First-principles data

Q: What does HSE06+D3(BJ) give for Al4TeSeS2 (space group Cm)?
A: The onset of strong absorption (10 per μm) is 3.289 eV, the reflectance at 589 nm is 20.99 %, the refractive index at 589 nm is 2.691, the extinction coefficient at 589 nm is 0.004, the refractive index at 193 nm is 2.413 and the extinction coefficient at 193 nm is 2.418.